DFT results

[r2SCAN+rVV10] lanthanum and niobium co-doped o-HfO₂ (Pbcn), dopant contents 6.25% La and 6.25% Nb of cation sites, clamped to the polar phase's (001) plane at 0% biaxial strain, in its own lowest orientation, one quasi-random Hf28La2Nb2O64 cell: effective coordination number of La = 6.3, mean bond length of La = 2.380 Å, effective coordination number of Hf = 5.8, mean bond length of Hf = 2.094 Å, effective coordination number of Nb = 5.4, mean bond length of Nb = 1.988 Å
[r2SCAN+rVV10] orthorhombic HfO₂ (Pca21, No. 29) with 12.5% of its cations replaced by La, one (001) cation plane being filled before the adjacent one is started, and 3.12% of its O sites left vacant to balance the charge, stress-free, Hf28La4O62 cell (remark: the polar phase is strongly distorted): effective coordination number of La = 7.4, mean bond length of La = 2.447 Å, effective coordination number of Hf = 6.5, mean bond length of Hf = 2.127 Å, effective coordination number of O = 3.2, mean bond length of O = 2.139 Å